DFT results

WPd3 (space group I4/mmm) | WC+SOC | density of states within about 0.2 eV of the Fermi level 0.664 states/eV per atom | mean Fermi velocity 3.694 10⁵ m/s